Simulation summary

Calculations on NbSiTi2 (Cmcm) with DFT (r2SCAN) yield a lightness (L*) of 79, a colour parameter a* of 1, a CIELAB b* of 3 and a colour coordinate C* (CIELAB) of 3. Calculations on Cu3PdPt12 (P4/mmm) with DFT (r2SCAN) yield a lightness (L*) of 89, a colour parameter a* of 0.00, a CIELAB b* of 4 and a colour coordinate C* (CIELAB) of 4. With DFT (r2SCAN), we obtain for Pt3Zn (Cmmm) a lightness (L*) of 84, a colour parameter a* of 2, a CIELAB b* of 5 and a colour coordinate C* (CIELAB) of 6. With DFT (r2SCAN), we obtain for AuHf2Nb2 (I4/mmm) a lightness (L*) of 81, a colour parameter a* of -1, a CIELAB b* of 3 and a colour coordinate C* (CIELAB) of 3. With DFT (r2SCAN), we obtain for GaMgS4Sn (Imma) a lightness (L*) of 53, a colour parameter a* of -1, a CIELAB b* of -6 and a colour coordinate C* (CIELAB) of 6. With DFT (r2SCAN), we obtain for Ga2InLa2 (Cmmm) a lightness (L*) of 79, a colour parameter a* of -2, a CIELAB b* of 4 and a colour coordinate C* (CIELAB) of 5. Calculations on MgZr (P4/nmm) with DFT (r2SCAN) yield a lightness (L*) of 84, a colour parameter a* of -1, a CIELAB b* of 2 and a colour coordinate C* (CIELAB) of 2. Calculations on Ga2Pt4ScY (P-6m2) with DFT (r2SCAN) yield a lightness (L*) of 75, a colour parameter a* of 2, a CIELAB b* of 4 and a colour coordinate C* (CIELAB) of 5. With DFT (r2SCAN), we obtain for Al3PdRu2 (Cmmm) a lightness (L*) of 75, a colour parameter a* of 2, a CIELAB b* of 2 and a colour coordinate C* (CIELAB) of 3. Calculations on Ga3Hf3Ru (Cmcm) with DFT (r2SCAN) yield a lightness (L*) of 76, a colour parameter a* of 3, a CIELAB b* of 6 and a colour coordinate C* (CIELAB) of 7. With DFT (r2SCAN), we obtain for Ge2SrZn2 (C2/m) a lightness (L*) of 78, a colour parameter a* of 2, a CIELAB b* of -2 and a colour coordinate C* (CIELAB) of 3. Calculations on AlAu4SrZn2 (R-3m) with DFT (r2SCAN) yield a lightness (L*) of 85, a colour parameter a* of 3, a CIELAB b* of -2 and a colour coordinate C* (CIELAB) of 4. With DFT (r2SCAN), we obtain for AuGa4Rh5 (P4/mmm) a lightness (L*) of 77, a colour parameter a* of -4, a CIELAB b* of 2 and a colour coordinate C* (CIELAB) of 5. With DFT (r2SCAN), we obtain for GeHfRh2 (I4/mmm) a lightness (L*) of 78, a colour parameter a* of 1, a CIELAB b* of 0.00 and a colour coordinate C* (CIELAB) of 1. With DFT (r2SCAN), we obtain for NiPd5 (P4/mmm) a lightness (L*) of 87, a colour parameter a* of 1, a CIELAB b* of 4 and a colour coordinate C* (CIELAB) of 4. With DFT (r2SCAN), we obtain for Zr2TaC3 (I4/mmm) a lightness (L*) of 67, a colour parameter a* of -4, a CIELAB b* of -3 and a colour coordinate C* (CIELAB) of 5. With DFT (r2SCAN), we obtain for Cu5Si (Cm) a lightness (L*) of 84, a colour parameter a* of 4, a CIELAB b* of 5 and a colour coordinate C* (CIELAB) of 6. With DFT (r2SCAN), we obtain for NiRuTa2 (I4/mmm) a lightness (L*) of 82, a colour parameter a* of -1, a CIELAB b* of 1 and a colour coordinate C* (CIELAB) of 2. With DFT (r2SCAN), we obtain for Hf2AlN (R-3m) a lightness (L*) of 78, a colour parameter a* of 0.00, a CIELAB b* of 0.00 and a colour coordinate C* (CIELAB) of 0.00. With DFT (r2SCAN), we obtain for PrPt (Pnma) a lightness (L*) of 73, a colour parameter a* of -2, a CIELAB b* of -5 and a colour coordinate C* (CIELAB) of 5. With DFT (r2SCAN), we obtain for CoCr2Ir (P4/mmm) a lightness (L*) of 82, a colour parameter a* of -2, a CIELAB b* of -3 and a colour coordinate C* (CIELAB) of 4. Calculations on FeMn2Ni (P4mm) with DFT (r2SCAN) yield a lightness (L*) of 81, a colour parameter a* of 3, a CIELAB b* of 6 and a colour coordinate C* (CIELAB) of 6. With DFT (r2SCAN), we obtain for Au3SnY4 (Pmm2) a lightness (L*) of 76, a colour parameter a* of -2, a CIELAB b* of 7 and a colour coordinate C* (CIELAB) of 7. Calculations on As2OYb4 (I4/mmm) with DFT (r2SCAN) yield a lightness (L*) of 55, a colour parameter a* of 3, a CIELAB b* of -7 and a colour coordinate C* (CIELAB) of 8.